First-principles data

[RPBE on r2SCAN geometries] Ru2Al3 (I4/mmm), dissolved W, rich limits set by the pure elements or spontaneous vacancies, ignoring other compounds (remark: the same calculation in r2SCAN missed its lab check; this route is in doubt): Ru-rich equilibrium activation enthalpy of diffusion via V_Ru, with its most stable site as the zero of energy = 7.68 eV, equilibrium activation energy for diffusion by the Ru vacancy mechanism, relative to its most stable site (Al-rich limit) = 3.46 eV
[PBEsol on r2SCAN geometries] RuSi (Pm-3m, No. 221), gold impurity atoms dissolved, rich limits set by the pure elements or spontaneous vacancies, ignoring other compounds (remark: the same calculation in r2SCAN missed its lab check; may not be converged with the cell's size; this route is in doubt): Ru-rich equilibrium activation enthalpy of diffusion via V_Ru, with its most stable site as the zero of energy = 6.00 eV, equilibrium activation energy for diffusion by the Si vacancy mechanism, relative to its most stable site (Ru-rich limit) = 2.44 eV, equilibrium activation energy for diffusion by the Ru vacancy mechanism, relative to its most stable site (Si-rich limit) = 3.99 eV, Si-rich equilibrium activation enthalpy of diffusion via V_Si, with its most stable site as the zero of energy = 4.11 eV